Al$_2$PAs in No. 216 was studied in LDA (remark: doubtful: it includes the strain energy of another functional's geometry), where its E$_{form}$ equals -0.53 eV/atom.
CdSn$_5$O$_6$ in No. 99 was studied in vdW-DF-C09, where its E$_{form}$ equals -1.40 eV/atom.